| compound | system | method | remark | E_B(O 1s) (adsorbate-free surface E_vac = 0, calibrated to one experimental line) [eV] | XPS chemical shift of O 1s from the substrate component [eV] | initial-state O 1s chemical shift referenced to the substrate signal [eV] | O 1s XPS shift due to final-state effects, measured from the substrate's own peak [eV] |
|---|---|---|---|---|---|---|---|
| clean amorphous Al2O3 | surface O atom (bonded to 2 Al, and to W of the adsorbate; 0.1 Å above the adsorbate-free surface's top heavy atom) beside reacted WF6 (split into F5W (on Al and O) and F (on Al)), coverage = 0.90/nm2 | r2SCAN ΔSCF on r2SCAN+rVV10 geometries | its lab check passed, but had no case like this; one small patch, and a learned potential made the glass; other products may be lower | 537.65 | 0.78 | 0.97 | -0.19 |
| hydroxylated wurtzite ZnO(10-10), with 3.0 terminal OH, 3.0 bridging OH and 3.0 H2O per nm² | O atom (in C4H10AlO; bonded to C and Al; accepting an H bond from O) of the adsorbed product of the step O-H* + AlMe2(OiPr) → O-AlMe(OiPr)* + CH4, coverage 0.75 per nm² | r2SCAN ΔSCF on r2SCAN+rVV10 geometries | its lab check passed, but had no case like this; the product may have lower forms | 535.82 | 0.86 | -0.50 | 1.36 |